DFT results

Task: estimate the MACE-MPA-0 (machine-learned potential) result for Ga₆P₅Sb [Cm, no. 8].
Answer: polycrystalline shear modulus in the Voigt-Reuss-Hill approximation 29.52 GPa, isotropic Young's modulus in the Voigt–Reuss–Hill (VRH) scheme 77.35 GPa, isotropic Poisson ratio (VRH) 0.310, empirically predicted hardness HV 4.457 GPa, polycrystalline P-wave velocity 4.947 km s⁻¹ and vt (polycrystal) 2.595 km s⁻¹

Task: estimate the optB88-vdW result for Rb2WClI5 [I4mm].
Answer: density of states within about 0.4 eV of the Fermi energy 0.811 states/eV per atom

Task: estimate the TM result for a neutral Cr vacancy in K₂Cr₂O₇ [C2/c, no. 15] (simulation box of 44 atoms) (remark: doubtful: the run may have ended in a false, metastable or unconverged electronic or spin state).
Answer: net spin magnetisation per cell 0.000 μB and maximum local spin moment 0.755 μB

Q: What does r2SCAN give for a neutral native Cu interstitial in CuSbSnS₄ [Imma, no. 74] (simulation box of 28 atoms)?
A: The maximum displacement of a host atom from its unrelaxed position is 1.585 Å.

Q: What does HSE12 give for a Pb atom occupying a Bi lattice site in Pd₉CuBi₂ [P4/mmm, no. 123] (1 of 4 replaced)?
A: The density of states within about 0.4 eV of the Fermi energy is 0.392 states/eV per atom.

Q: What does r2SCAN give for Nb2V3Fe [P63/mmc]?
A: The V/N is 14.5 A^3/atom.

Task: estimate the PBEsol result for a thin film exposing the (110) face of ZrTiCu (~9 Å thick, outermost Cu replaced by Ag).
Answer: magnetic moment per atom 0.24 Bohr magnetons per atom

Q: What does AM05 give for MnNi₃ [P6₃/mmc, no. 194]?
A: The density of states within about 0.4 eV of the Fermi energy is 1.372 states/eV per atom, the spin polarization around the Fermi energy is 2.77 % and the maximum local spin moment is 3.139 μB.
When MnNi3 (phase not stated) is measured, the ordered moment is 3.2 μB (for Mn, ordered alloy, approximate, neutron diffraction and magnetization).

Q: What does HSE06 give for a neutral Zn vacancy (site 1 of 2) in MgHgZn2Te4 [P3m1] (32-atom cell)?
A: The computed largest Eg near the Fermi energy is 1.383 eV and the computed energy separation between the highest filled and lowest empty states is 0.000 eV.

Task: estimate the optB88-vdW result for a neutral Ni-on-Co antisite defect in CoPtNi₃Al₃ [P4mm, no. 99] (simulation box of 32 atoms).
Answer: density of states within about 0.4 eV of the Fermi energy 0.685 states/eV per atom

Q: What does BEEF-vdW give for a neutral Al vacancy in La₃AlO [Pm-3m, no. 221] (simulation box of 40 atoms)?
A: The density of states within about 0.4 eV of the Fermi energy is 0.870 states/eV per atom.

Q: What does r2SCAN give for PdAuSnBi [P3m1]?
A: The density of states within about 0.4 eV of the Fermi energy is 0.432 states/eV per atom.